Computed values

According to HSE06 hybrid DFT, tetragonal TiCu2Ag2Te4 in I-42m (ε_biax = -0.75% in the (001) plane) has a cell parameter a of 6.070 Å, a lattice constant c of 13.14 Å, a density ρ of 6.179 g cm⁻³, a mean nearest-neighbour distance of 2.637 Å, a min. Ti–1NN distance of 2.634 Å and a longest Ti bond length in the first coordination shell of 2.634 Å.

According to HSE06 hybrid DFT, orthorhombic AuCuRb2C4 in Pmmm (pressurized to 1 GPa) has a cell parameter a of 4.919 Å, a b-axis lattice constant of 5.161 Å, a lattice constant c of 7.981 Å, a density ρ of 3.929 g cm⁻³, a mean nearest-neighbour distance of 1.905 Å and a min. C–1NN distance of 1.232 Å.